Simulation summary

Task: estimate the DD-RSH-CAM result for cubic francium cadmium chloride (FrCdCl3) [No. 221] (+2.25% shear strain between [110] and [001]).
Answer: calculated smallest direct gap 5.108 eV

Task: estimate the HSE06+D3 result for orthorhombic oxygen (O) [No. 63] (at 6 GPa).
Answer: calculated smallest direct gap 1.982 eV